Simulation summary

| crystal | case | functional | remark | E_opt(+1→0) above the valence-band top of monoclinic HfO2 [eV] | lattice relaxation energy following the vertical +1 → 0 transition [eV] | E_opt(0→+1) above the valence-band top of monoclinic HfO2 [eV] | lattice relaxation energy following the vertical 0 → +1 transition [eV] | configuration coordinate displacement ΔQ for the +1/0 transition [amu^½ Å] |
|---|---|---|---|---|---|---|---|---|
| Si on Hf's site near the interface of monoclinic HfO2(001) on amorphous SiO2 | 3.9 Å into monoclinic HfO2 from interface 1, site bonded to 7 O | HSE06 | one site in one model; a metastable level; includes a wider rearrangement of the stack; this method missed its lab check | 3.28 | 1.85 | 0.01 | 1.42 | 4.1 |